DFT results

Ni3IrSi2 (Pmc2_1, orthorhombic) / r2SCAN meta-GGA / volume: 11.6 Å³ per atom
Lu3AlO6 (R-3, rhombohedral) / r2SCAN meta-GGA / volume: 12.5 Å³ per atom
BePd3P16F48 (F-43m, cubic) / r2SCAN meta-GGA / volume: 16.6 Å³ per atom
LiPd2Be (Fm-3m, cubic) / r2SCAN meta-GGA / volume: 11.7 Å³ per atom